First-principles data

Within DFT-r2SCAN, Ru (P63/mmc) (in biaxial tension in (11-20), equal strains in the plane, free along its normal) (remark: past the first instability in r2SCAN) is found to have a distance between the Ru-Ru neighbours that the load stretches most (at 8% biaxial strain) of 2.837 Å, a distance between the Ru-Ru neighbours that the load stretches most (at 10% biaxial strain) of 2.888 Å, a distance between the Ru-Ru neighbours that the load stretches most (at 12% biaxial strain) of 2.938 Å, a distance between the Ru-Ru neighbours that the load stretches most (at 14% biaxial strain) of 2.982 Å, a distance between the Ru-Ru neighbours that the load stretches most (at 15% biaxial strain) of 3.006 Å and a distance between the Ru-Ru neighbours that the load stretches most (at 16% biaxial strain) of 2.913 Å.